At the HSE06 hybrid DFT level, Pb4Lu2O7 (space group P21) shows a calculated band gap of 3.06 eV.

According to r2SCAN meta-GGA, Hf2Ir5InB2 (space group P4/mbm) has a calculated band gap of 0.00 eV.

According to HSE06+D3, LiAgPbSiS4 (space group I-4) has a calculated band gap of 2.23 eV.

At the r2SCAN+D4 level, BiAsO3 (space group P2_1/m) shows a calculated band gap of 2.76 eV.